First-principles data

- titanium iridium germanide TiIrGe [P-6m2], (11-20) face, 10.6 Å slab: HSEsol vacuum work function 4.72 eV
- Ni3GeTe2 [P63/mmc], sheet, 2 layers: r²SCAN+rVV10 vacuum work function 4.41 eV
- Ti4AlSnC2 [P-6m2], (11-20) surface, 4.6 Å film: PBEsol vacuum work function 3.67 eV
- Ta-W-Al compound Ta2WAl [P4/mmm], (110) face, 9.4 Å slab: r²SCAN vacuum work function 4.96 eV
- Sc2SiS, (11-20)-oriented slab, thickness ≈ 7 Å, indexed as {110} in the underlying cubic cell, Y substituted for the outermost Sc: r²SCAN vacuum work function 3.64 eV
- Ag-Zn-Ga compound Ag7Zn2Ga2 [Imm2], (010) face, 17.6 Å slab: BLYP vacuum work function 3.83 eV
- Zr3PtPd2Zn3 [P-62m], (10-10) surface, 18.5 Å film: LDA vacuum work function 3.66 eV
- La2AsSe (110) [P4/mmm], 12.1 Å slab: HSE06 (remark: doubtful) vacuum work function 2.60 eV
- Pt-Ag compound PtAg, (110)-oriented slab, approx. thickness: 8 Å, orientation: {100} (parent cubic basis): PBEsol vacuum work function 4.99 eV
- Ta-Mn-Fe compound Ta2MnFe [Fm-3m], (110) face, 4.3 Å slab: r²SCAN vacuum work function 4.58 eV
- Mn3Rh2Pt [P-3m1], (10-10) surface, 3.7 Å film: PBEsol vacuum work function 4.51 eV
- lutetium bismuth oxide Lu2BiO2 [I4/mmm], (101) face, 3.6 Å slab: r²SCAN vacuum work function 3.71 eV
- Ca-Zn-Ga compound CaZnGa3 [I-4m2], (100) face, 8.3 Å slab: LDA vacuum work function 4.01 eV
- Rh-Ni-Al compound RhNi3Al4 [P4/mmm], (110) face, 4.1 Å slab: HSE06 vacuum work function 4.77 eV
- Li3SbNi2O6 [C2/m], (010) surface, 4.5 Å film: PBEsol vacuum work function 4.73 eV
- TaAu2Cu, (110) film, about 8 Å thick, with Pd for the outermost Au: PBEsol vacuum work function 4.55 eV
- barium platinum arsenide BaPt3As [Cmcm], (110) face, 10.9 Å slab: HSE06 vacuum work function 3.44 eV
- WMoGe4 [Cmmm], (010) surface, 16.4 Å film: r²SCAN vacuum work function 4.48 eV
- Ta2BSe2, Te substituting for Se in a sheet, 1 in 14: HSE06 (remark: doubtful) vacuum work function 5.30 eV
- Sc4AgIn2Ga [R-3m], (10-10) surface, 7.0 Å film: optPBE-vdW vacuum work function 3.79 eV
- Ti2ZnAl3, (100) film, about 8 Å thick (on the ordered crystal's own axes), with Sn for the outermost Al: vdW-DF-cx vacuum work function 4.52 eV
- cobalt platinum selenide CoPtSe4, neutral Se on the Co site in a sheet, simulation box of 36 atoms: HSE06 vacuum work function 5.89 eV
- Ba5Ca, (10-10) film, about 13 Å thick ({11-20} on the underlying hexagonal axes), with La for the outermost Ba: HSE06 (remark: doubtful: this k-mesh is coarse for a metal) vacuum work function 2.75 eV
- Zr-V-Pt compound Zr2V3Pt [P63/mmc], (10-10) face, 13.2 Å slab: r²SCAN vacuum work function 3.63 eV